With SOGGA, we obtain for IrRuCu2Al4 (P3m1, trigonal) a ΔH_f of -0.35 eV per atom.
With DFT (PBEsol), we obtain for tetragonal zinc fluoride a min. optical phonon freq. at Γ (imag. as negative) of 56.45 1/cm, a κ_l,avg (300 K) of 7.493 W/(m K), a phonon thermal conductivity perpendicular to the c-axis at room temperature of 6.590 W/(m K), a κ_ph ∥ c at room temperature of 9.300 W/(m K) and a κ_l,avg (300 K, no isotope scattering) of 7.567 W/(m K).
With DFT (r2SCAN), we obtain for Tl2TiBr6 (C2/m, monoclinic) a volume of 31.2 Å3/atom.
With DFT (r2SCAN), we obtain for AcZn2PAsN3 (Cm, monoclinic) a ΔH_f of -0.70 eV per atom.